Computed values

crystal	symmetry	theory	result
tetragonal YSc2Ir3	P4/mmm, #123	DFT-r2SCAN	closest Sc–Ir contact distance 2.77 Å; closest Y–Ir contact distance 2.96 Å
tetragonal BaMg2AgZn	I4mm, #107	DFT-r2SCAN	atomic volume 26.3 Å3/atom
tetragonal Sr3Cu2O4F2	I4/mmm, #139	r2SCAN+U	principal component of the electric field gradient at the copper site -5.19 ×10²¹ V/m²; Cu quadrupolar asymmetry parameter η_Q 0.00; magnitude of C_Q(Cu) 27.6 MHz; frequency of the uppermost Cu NQR line 13.8 MHz; principal component of the electric field gradient at the oxygen site 11.1 ×10²¹ V/m²; O quadrupolar asymmetry parameter η_Q 0.48
tetragonal CoNi2Rh9	P4/mmm, #123	DFT-r2SCAN	density of states at the Fermi level 0.90 per eV per atom
L21 SmCu2In	-	DFT-r2SCAN	average Bader volume per Sm atom 17.8 Å3; average Bader volume per Cu atom 17.3 Å3; average Bader volume per In atom 21.8 Å3
C8H34Co4N4O18P6	P-1	r2SCAN+rVV10	electron DOS mass m_de 22 m_e; effective conduction band density of states (300 K) 2.5e+21 cm^-3; spacing of the two lowest conduction bands in the spin channel of the CBM 0.05 eV; density of states effective mass of holes 21 m_e; effective valence band density of states (300 K) 2.4e+21 cm^-3; VB1–VB2 splitting in the spin channel of the VBM 0.05 eV
Pd8SiBi2	C2/m	DFT-r2SCAN	lightness in the CIE L*a*b* color space 79; a* coordinate in CIELAB color space 0.00; CIE 1976 b* coordinate 7; C*_ab 7
Ca2MnSb2	Cmc21	r2SCAN+rVV10	average Ca Bader charge 1.41 e; average Mn Bader charge 0.59 e; average Sb Bader charge -1.71 e